Simulation summary

## AlB2P2As (space group I-4m2)
HSE12 results
calculated band gap: 1.58 eV

## Li6PO5Br (space group F-43m, No. 216), neutral oxygen vacancy (6-fold site), 52-atom supercell
HSE06 results
calculated widest gap near the Fermi level: 4.087 eV
calculated gap between filled and empty levels: 3.220 eV

## VW (space group Pm-3m, No. 221), neutral boron at an interstitial site, tungsten-rich, 32 atoms/cell
r²SCAN+D3(BJ) results
formation energy: 0.87 eV

## BaCuAsS4 (space group I-4, No. 82)
PET-OMat-S (machine-learned potential) results
bulk modulus: 29 GPa

## Sc3In3Ga2N8 (space group P2/m, No. 10), tin on the gallium site (site 2 of 2), 1-in-4 replacement
HSE06 results
remark: doubtful: the cell isn't fully relaxed
substitution energy: 1.95 eV

## FeCoNiB3 (space group Cm, No. 8), neutral boron vacancy (site 4 of 6), pure-element reservoirs, 36-atom supercell
r2SCAN results
remark: doubtful
formation energy: 1.06 eV

## W3MoS2Se6 (space group P-6m2)
r²SCAN+D3(BJ) results
lattice constant a: 3.263 Å
lattice constant c: 25.81 Å

## (11-20)-oriented RbK3Na2As2 surface (space group P3m1, No. 156), 13.3-Å-thick slab
HSE06 results
mean distance to the nearest neighbour: 3.178 Å
distance between the film's outermost nuclei: 12.10 Å
shortest distance between two atoms: 2.837 Å

## PbOsO3 (space group I41/amd)
r²SCAN+SOC results
density of states within about 0.4 eV of the Fermi level: 0.530 states/eV per atom

## TiNiP (space group Pnma, No. 62), aluminum on the nickel site, 1-in-8 replacement
r2SCAN results
substitution energy: 1.48 eV

## (110)-oriented cubic CdSe surface (space group F-43m, No. 216), 4.3-Å-thick slab
r2SCAN results
mean distance to the nearest neighbour: 2.580 Å
distance between the film's outermost nuclei: 2.599 Å
shortest distance between two atoms: 2.580 Å

## Mg3RuRh2Sn3 (space group P-62m), neutral Mg vacancy, 27-atom cell, from the pure elements
PBEsol results
formation energy: 1.98 eV

## Mo4GaTe4S4 (space group I-4m2, No. 119)
HSE06 results
largest spin moment on one atom: 0.236 μB

## TaCoCuAl (space group P4mm, No. 99), iridium on the cobalt site, 1-in-8 replacement
HSE06 results
remark: doubtful: the cell isn't fully relaxed
substitution energy: -1.60 eV

## PdPtNi2Si4 (space group Pm)
SevenNet-0 (machine-learned potential) results
shear modulus (Hill average): 36.57 GPa
Young's modulus (Hill average): 102.0 GPa
highest zone-centre vibration of the computed cell: 347.1 cm⁻¹
energy of mixing from PtNiSi2 and PdNiSi2 in the P21/m structure: 1.719 meV/atom
Poisson's ratio (Hill average): 0.394
longitudinal speed of sound in a polycrystal: 5.116 km/s

## LiScPdSn (space group F-43m), neutral Sn vacancy, 32-atom cell, from the pure elements
MACE-MPA-0 (machine-learned potential) results
formation energy: 3.28 eV

## ZnTe (space group R-3m, No. 166), 2D sheet, 3 monolayers
LDA results
ionization energy: 4.98 eV
lab value: ZnTe (F-43m): ionisation energy = 5.79 eV

## Ir2HgO6 (space group P-31m), neutral Ir interstitial, 27-atom cell, from the pure elements
PBEsol results
remark: doubtful
formation energy: 0.84 eV

## Pt5Ni4, (001)-oriented film, slab thickness ca. 8 Å, Miller indices {210} in the underlying cubic lattice, Au substitution at the outermost Ni positions
LDA results
work function: 5.14 eV

## (10-10)-oriented TlNO2 surface (space group P3121, No. 152), 6.4-Å-thick slab
LDA results
electron affinity: 3.58 eV

## γ′-Ni3Al (space group Pm-3m), (311) surface, 4.2 Å film
PBEsol results
surface energy: 2.67 J/m2

## SrCa3Sn4O12 (space group Pm, No. 6), neutral oxygen vacancy (site 8 of 8), pure-element reservoirs, 40-atom supercell
HSE06 results
formation energy: 4.61 eV

## InSbSeTe2 (space group R-3m), sheet, 2 layers
HSEsol results
calculated smallest direct gap: 1.037 eV

## (110)-oriented ScNi5Al4 surface (space group P4/mmm, No. 123), 8.2-Å-thick slab
LDA (VWN) results
remark: doubtful: it includes the strain energy of another functional's geometry
surface energy: 1.79 J/m2

## Ga3AlAs4 (space group R3m), neutral As vacancy (site 7 of 8), 48-atom cell, from the pure elements
PET-OMAD-S (machine-learned potential) results
formation energy: 2.95 eV

## Ba8Bi5Se (space group I-4), neutral Bi vacancy (site 1 of 2), 28-atom cell, from the pure elements
PBEsol results
formation energy: 1.30 eV

## LiAg3Lu4Te8 (space group P-3m1, No. 164)
PET-MAD-S 1.6 (machine-learned potential) results
volume: 27.8 Å³/atom

## Mg5Pt2 (space group P-1, No. 2)
HSE03 results
density of states within about 0.4 eV of the Fermi level: 0.328 states/eV per atom

## TiNb3C3 (space group R3m), (11-20) surface, 6.2 Å film
r2SCAN results
surface energy: 3.22 J/m2

## Mg6RhAg (space group C2/m, No. 12)
LDA results
density of states within about 0.4 eV of the Fermi level: 0.339 states/eV per atom

## In2CuMnS4 (space group I-42m, No. 121)
HSE12s results
density of states within about 0.4 eV of the Fermi level: 0.272 states/eV per atom
spin polarisation near the Fermi level: -14.03 %
largest spin moment on one atom: 4.575 μB

## Ba2Au5Ge3 (space group P-4m2, No. 115), neutral gold vacancy (site 2 of 4), pure-element reservoirs, 30-atom supercell
HSE06 results
remark: doubtful: it includes the strain energy of another functional's geometry
formation energy: 0.55 eV